Formula; Symmetry; Theory; Remark; Energy of mixing from Ba2PdAg3Ga4 and Sr2PdAg3Ga4 in the P-4m2 structure [meV/atom]
Ba₃SrPd₂Ag₆Ga₈; #42; HSE06 hybrid DFT; doubtful: the cells may differ in a second way, such as a distortion that only some of them made, so their differences needn't come from the stated change; -5.292